Simulation summary

SSb2SeTe, 2D form, in-plane strain: +1.5%, biaxial
functional: PBE+D3(BJ)
lowest optical phonon at the zone centre (negative if imaginary): 46.69 cm⁻¹

dhcp palladium
functional: EAM (force field)
lowest optical phonon at the zone centre (negative if imaginary): 58.88 cm⁻¹

rhombohedral ordered InP0.5As0.5 (R3m)
functional: SevenNet-l3i5 (machine-learned potential)
lowest optical phonon at the zone centre (negative if imaginary): 52.35 cm⁻¹

hexagonal CoRh (P-6m2), under biaxial strain of +2.4% in the (10-10) plane
functional: GGA-PBEsol
lowest optical phonon at the zone centre (negative if imaginary): 147.1 cm⁻¹

tetragonal O6Pb2SnTi (I4mm)
functional: GGA-PBEsol
lowest optical phonon at the zone centre (negative if imaginary): -68.86 cm⁻¹
mean electronic relative permittivity: 6.837
long-wavelength refractive index (mean over directions): 2.615
birefringence (extraordinary less ordinary index): -0.037

ZrS2, sheet, +4.8% uniaxial strain in its plane, at right angles to a shortest lattice vector, other dimensions held
functional: GGA-PBEsol
lowest optical phonon at the zone centre (negative if imaginary): 139.6 cm⁻¹

trigonal As2Ga2InP (P3m1), uniaxial strain ε = +1% along [11-20]
functional: GFN1-xTB (tight binding)
lowest optical phonon at the zone centre (negative if imaginary): 31.54 cm⁻¹

tetragonal ordered GaP0.5Sb0.5 (P-4m2), under biaxial strain of +2% in the (001) plane
functional: PBE+D3(BJ)
lowest optical phonon at the zone centre (negative if imaginary): 67.50 cm⁻¹

trigonal AlN2Y (P3m1)
functional: GGA-PBEsol
lowest optical phonon at the zone centre (negative if imaginary): 169.9 cm⁻¹
mean electronic relative permittivity: 6.255
long-wavelength refractive index (mean over directions): 2.501
birefringence (extraordinary less ordinary index): -0.135

rhombohedral AsCdPTi (R3m), under biaxial strain of +2% in the (0001) plane
functional: GGA-PBEsol
lowest optical phonon at the zone centre (negative if imaginary): 50.82 cm⁻¹

TaW2MoS8 (Pmm2)
functional: GFN1-xTB (tight binding)
lowest optical phonon at the zone centre (negative if imaginary): 20.83 cm⁻¹

B2 CoGa, uniaxial strain ε = -1.6% along [111]
functional: GGA-PBE
lowest optical phonon at the zone centre (negative if imaginary): 225.3 cm⁻¹

rhombohedral AgINiP (R3m)
functional: PET-OMat-S (machine-learned potential)
lowest optical phonon at the zone centre (negative if imaginary): 21.52 cm⁻¹

hexagonal C2Ta3 (P63/mmc)
functional: GGA-PBE
lowest optical phonon at the zone centre (negative if imaginary): -69.20 cm⁻¹

trigonal B2NP (P3m1), uniaxial strain ε = +1% along [1-100]
functional: MACE-MPA-0 (machine-learned potential)
lowest optical phonon at the zone centre (negative if imaginary): 268.9 cm⁻¹

tetragonal ordered AlP0.5Sb0.5 (P-4m2), uniaxial strain ε = -1.2% along [100]
functional: GGA-PBE
lowest optical phonon at the zone centre (negative if imaginary): 97.26 cm⁻¹

tetragonal CNTiV (P4/mmm)
functional: WC
lowest optical phonon at the zone centre (negative if imaginary): 253.0 cm⁻¹

hexagonal CoCuPt (P63/mmc)
functional: MACE-MPA-0 (machine-learned potential)
lowest optical phonon at the zone centre (negative if imaginary): -53.99 cm⁻¹

trigonal AlAs2BGa2N2 (P3m1)
functional: MACE-MPA-0 (machine-learned potential)
lowest optical phonon at the zone centre (negative if imaginary): 54.75 cm⁻¹

HgZn4Te5 (I-4)
functional: PET-OMat-S (machine-learned potential)
lowest optical phonon at the zone centre (negative if imaginary): 38.63 cm⁻¹

tetragonal CoFeNi6 (P4/mmm)
functional: SevenNet-l3i5 (machine-learned potential)
lowest optical phonon at the zone centre (negative if imaginary): 145.3 cm⁻¹

orthorhombic ordered Sn0.25Si0.75 (Fmm2), under +3.6% shear between [100] and [001]
functional: GGA-PBEsol
lowest optical phonon at the zone centre (negative if imaginary): 88.66 cm⁻¹

trigonal Au3RbSe2 (P-3m1), under biaxial strain of +3.6% in the (0001) plane
functional: GGA-PBEsol
lowest optical phonon at the zone centre (negative if imaginary): 33.16 cm⁻¹
mean electronic relative permittivity: 6.885
long-wavelength refractive index (mean over directions): 2.624

hexagonal C2SiTi (P63mc)
functional: PET-MAD-S 1.6+D3(BJ) (machine-learned potential)
lowest optical phonon at the zone centre (negative if imaginary): 128.9 cm⁻¹

LaNi2GaSi (I4mm)
functional: PET-OMat-S (machine-learned potential)
lowest optical phonon at the zone centre (negative if imaginary): 68.30 cm⁻¹

trigonal Al5GaP6 (P31m)
functional: GFN1-xTB (tight binding)
lowest optical phonon at the zone centre (negative if imaginary): 87.67 cm⁻¹

trigonal ordered Ge0.25Si0.75 (P3m1)
functional: CHGNet 0.3.0 (machine-learned potential)
lowest optical phonon at the zone centre (negative if imaginary): 93.99 cm⁻¹

chalcopyrite AGSe
functional: GGA-PBE
lowest optical phonon at the zone centre (negative if imaginary): 27.03 cm⁻¹

rutile titanium dioxide
functional: LDA
lowest optical phonon at the zone centre (negative if imaginary): 110.3 cm⁻¹

MgSnN2 (P3m1)
functional: LAK
lowest optical phonon at the zone centre (negative if imaginary): 142.2 cm⁻¹

RuSi2 (Fm-3m), on the lattice of CoSi2
functional: GGA-PBE
lowest optical phonon at the zone centre (negative if imaginary): 372.6 cm⁻¹

tetragonal Cu4HfS4 (I-42m)
functional: PET-OMAD-S (machine-learned potential)
lowest optical phonon at the zone centre (negative if imaginary): 66.69 cm⁻¹